Simulation summary

Formula  Space group  Case  Method  Volumetric change [%]
B2 N1 P1  P$\bar{4}$m2  4 GPa  r²SCAN  -1.615
TeO$_{2}$ (tellurium dioxide)  C2  1.5 GPa  PBEsol  -4.118
Au3 Bi2 K1 Rb2  R$\bar{3}$m  2 GPa  PBEsol  -7.928
B1 P1 Si2  I$\bar{4}$2d  8 GPa  HSE06  -5.434
Be1 O4 Zn3  I$\bar{4}$2m  2.5 GPa  HSE06  -1.486
Ge8 Pb1 Si3  P3m1  4 GPa  r²SCAN  -4.965
ordered Hg$_{0.2}$Zn$_{0.8}$Te  R3m  1 GPa  HSE06  -2.062
Ca3 Se2 Te1  P$\bar{3}$m1  3 GPa  r²SCAN  -5.481
ordered Si$_{0.5}$Ge$_{0.25}$Sn$_{0.25}$  R3m  2 GPa  r²SCAN  -2.590
ordered GeAs$_{0.25}$P$_{0.75}$  I4mm  6 GPa  r²SCAN  -6.267
BaSe$_{3}$ (barium triselenide)  P$\bar{4}$2$_{1}$m  0.5 GPa  r²SCAN  -1.468
Bi6 Ga5 In1  P3m1  4 GPa  r²SCAN  -7.716
P2 Sr1 Zn2  P$\bar{3}$m1  3 GPa  PBEsol  -3.794
Al3 Ni1 Ru2  P$\bar{3}$m1  2.5 GPa  r²SCAN  -1.169
Al1 Ga1 Se5  I$\bar{4}$  1 GPa  r²SCAN  -3.840
Ag1 Cu1 Ga2 O4  P$\bar{6}$m2  4.5 GPa  HSE06  -2.669
Ba2TlSbO6  I4/m  at 12 GPa  HSE06  -7.123
ordered Sc$_{0.25}$In$_{0.25}$Al$_{0.5}$N  P$\bar{4}$m2  5 GPa  r²SCAN  -2.687
LaZr2Ir2  I4/mmm  at 2 GPa  r²SCAN  -1.457
Ir1 Pt3 Rh4  R$\bar{3}$m  1.5 GPa  r²SCAN  -0.511
Cu2 Ga2 Sc1 Y1  P$\bar{3}$m1  9 GPa  r²SCAN  -7.793
W3VSi2C6  P3m1  at 5 GPa  r²SCAN  -2.058
ordered AlAs$_{0.2}$Sb$_{0.8}$  R3m  3 GPa  HSE06  -4.519